formula & symmetry & functional & mean distance from the P site to its 4 nearest neighbours [Å] \\
\hline
monoclinic In$_{8}$Al$_{2}$P$_{8}$BiSb & Pm, #6 & r2SCAN & 2.559 \\